According to LAK on r2SCAN geometries, a Zn atom (neighbours O at 1.93, 1.93, 2.03 and 2.10 Å; nearest metal Ga at 2.74 Å; 2.23 Å from the defect) at an O vacancy (charge +1; the missing O was bonded to 2 In, 1 Ga and 1 Zn; nearest metals In at 1.9 Å, Zn at 2.2 Å, In at 2.4 Å, Ga at 2.6 Å and Ga at 3.7 Å) in amorphous 2:3:1 indium-gallium-zinc oxide (remark: a learned potential made the glass; it may ionize in a larger cell; this form is never the stable one in HSE06) has a local s spin magnetization inside the PAW sphere of 0.004 electrons, a p-projected spin density integrated over the atomic PAW sphere of 0.003 electrons and a d spin density integrated over the atom's PAW sphere of 0.009 electrons.
At the LAK on r2SCAN geometries level, an In atom (neighbours O at 2.15, 2.15, 2.18, 2.22, 2.30 and 2.45 Å; H at 2.15 Å; nearest metal Zn at 2.93 Å; 2.15 Å from the defect) at interstitial H (charge 0; as H on metal; nearest metals Zn at 1.8 Å, In at 2.2 Å, In at 3.0 Å, Zn at 3.1 Å and Zn at 3.3 Å) in InGaZnO4 (amorphous, low density, 5.53 g/cm³) (remark: a learned potential made the glass; the structure isn't a minimum in HSE06; this form is never the stable one in HSE06) shows a local s spin magnetization inside the PAW sphere of -0.006 electrons, a p-projected spin density integrated over the atomic PAW sphere of -0.001 electrons and a d spin density integrated over the atom's PAW sphere of 0.006 electrons.
At the r²SCAN level, an O atom (neighbours Ga at 1.85 Å (which has 4 O), Ga at 1.88 Å (5 O), Ga at 1.93 Å (3 O); 3.13 Å from the defect) at an O vacancy holding one H (charge 0; as H on metal; the missing O was bonded to 3 Ga; nearest metals Ga at 1.8 Å, Ga at 2.2 Å, Ga at 2.2 Å, Ga at 3.0 Å and Ga at 3.2 Å) in am-Ga2O3 (remark: a learned potential made the glass; this form is never the stable one in HSE06) shows a local s spin magnetization inside the PAW sphere of 0.010 electrons and a p-projected spin density integrated over the atomic PAW sphere of 0.064 electrons.
At the HSE06 on r2SCAN geometries level, an In atom (neighbours O at 2.15, 2.16, 2.18, 2.23, 2.24 and 2.38 Å; nearest metal Ga at 3.04 Å; 5.19 Å from the defect) at an O vacancy (charge +1; the missing O was bonded to 1 In, 1 Ga and 1 Zn; nearest metals In at 1.9 Å, Zn at 2.2 Å, Ga at 2.8 Å, Zn at 3.1 Å and Zn at 3.3 Å) in amorphous 1:1:4 indium-gallium-zinc oxide (remark: a learned potential made the glass; it may ionize in a larger cell; this form is never the stable one in HSE06) shows a local s spin magnetization inside the PAW sphere of 0.005 electrons, a p-projected spin density integrated over the atomic PAW sphere of 0.001 electrons and a d spin density integrated over the atom's PAW sphere of 0.000 electrons.
At the r²SCAN level, an In atom (neighbours O at 2.06, 2.07, 2.10, 2.13 and 2.24 Å; nearest metal Zn at 3.20 Å; 5.04 Å from the defect) at an O vacancy (charge +1; the missing O was bonded to 2 Ga and 1 Zn; nearest metals Ga at 1.7 Å, Zn at 2.6 Å, Zn at 3.1 Å, Ga at 3.2 Å and Zn at 3.5 Å) in amorphous 1:3:6 indium-gallium-zinc oxide (remark: a learned potential made the glass; this form is never the stable one in HSE06) shows a local s spin magnetization inside the PAW sphere of 0.009 electrons, a p-projected spin density integrated over the atomic PAW sphere of 0.004 electrons and a d spin density integrated over the atom's PAW sphere of 0.001 electrons.
According to HSE06 on r2SCAN geometries, an O atom (neighbours Ga at 1.89 Å (which has 3 O), Ga at 1.95 Å (4 O), Ga at 1.97 Å (6 O), Zn at 2.04 Å (4 O); 2.46 Å from the defect) at an O vacancy (charge +1; the missing O was bonded to 3 Ga and 1 Zn; nearest metals Ga at 1.7 Å, Ga at 2.1 Å, Ga at 2.1 Å, Zn at 2.7 Å and Ga at 3.5 Å) in amorphous oxide of Ga and Zn in the atomic ratio 5:1 (remark: a learned potential made the glass; this form is never the stable one in HSE06) has a local s spin magnetization inside the PAW sphere of 0.006 electrons and a p-projected spin density integrated over the atomic PAW sphere of 0.049 electrons.
According to r²SCAN, a Ga atom (neighbours O at 1.83, 1.85, 1.85 and 1.88 Å; nearest metal Ga at 3.08 Å; 5.22 Å from the defect) at an O vacancy (charge +1; the missing O was bonded to 3 In; nearest metals In at 2.0 Å, In at 2.1 Å, In at 2.5 Å, Ga at 3.4 Å and In at 3.4 Å) in amorphous oxide of In and Ga in the atomic ratio 1:1 (remark: a learned potential made the glass; this form is never the stable one in HSE06) has a local s spin magnetization inside the PAW sphere of 0.002 electrons, a p-projected spin density integrated over the atomic PAW sphere of 0.002 electrons and a d spin density integrated over the atom's PAW sphere of 0.001 electrons.
According to LAK on r2SCAN geometries, an In atom (neighbours O at 2.10, 2.14, 2.15, 2.18 and 2.19 Å; nearest metal Ga at 3.01 Å; 2.41 Å from the defect) at an O vacancy (charge +1; the missing O was bonded to 3 In and 1 Ga; nearest metals Ga at 1.8 Å, In at 2.4 Å, In at 2.5 Å, In at 2.6 Å and Zn at 3.0 Å) in amorphous 1:3:2 indium-gallium-zinc oxide (remark: a learned potential made the glass; this form is never the stable one in HSE06) has a local s spin magnetization inside the PAW sphere of 0.007 electrons, a p-projected spin density integrated over the atomic PAW sphere of 0.005 electrons and a d spin density integrated over the atom's PAW sphere of 0.003 electrons.